First-principles data

We ran PBEsol on CaSrNI (space group R3m) (remark: without LO-TO splitting) and found that its highest Γ-point phonon frequency is 367 cm^-1.
When B$_4$AlP$_3$As$_2$ (space group Imm2) is calculated with GFN1-xTB (tight binding) (remark: without LO-TO splitting), the highest Γ-point phonon frequency is 686 cm^-1.
We ran PET-OMat-S (machine-learned potential) on ZnRh$_4$Sc$_2$Ge (space group R$\bar{3}$m) (remark: without LO-TO splitting) and found that its highest Γ-point phonon frequency is 256 cm^-1.
When Gd2Mo2O7 (space group C2/m) is calculated with CHGNet 0.3.0 (machine-learned potential) (remark: without LO-TO splitting), the highest Γ-point phonon frequency is 608 cm^-1.
When WCrO$_3$ (space group R$\bar{3}$c) is calculated with PET-OMat-S (machine-learned potential) (remark: without LO-TO splitting), the highest Γ-point phonon frequency is 637 cm^-1.
When Al$_2$Cu$_3$AgNi$_2$ (space group R3m) is calculated with EAM (force field) (remark: without LO-TO splitting), the highest Γ-point phonon frequency is 278 cm^-1.
When TcCs$_2$FCl$_5$ (space group I4mm) is calculated with SevenNet-0 (machine-learned potential) (remark: without LO-TO splitting), the highest Γ-point phonon frequency is 478 cm^-1.
We ran r2SCAN on VPO5 (space group P42/mbc) (+1% uniaxial strain along [001]) (remark: without LO-TO splitting) and found that its highest Γ-point phonon frequency is 1207 cm^-1.
We ran PBEsol on AlGa$_2$AsN$_2$ (space group C222$_1$) (remark: without LO-TO splitting) and found that its highest Γ-point phonon frequency is 623 cm^-1.
When Lu$_3$O (space group P6$_3$/mcm) is calculated with r2SCAN (remark: without LO-TO splitting), the highest Γ-point phonon frequency is 472 cm^-1.
When RhSrO$_6$Cl (space group P312) is calculated with SevenNet-0+D3(BJ) (machine-learned potential) (remark: without LO-TO splitting), the highest Γ-point phonon frequency is 682 cm^-1.
When MgZn3O4 (space group Pm) (-0.75% uniaxial strain along [001]) is calculated with PBEsol (remark: without LO-TO splitting), the highest Γ-point phonon frequency is 550 cm^-1.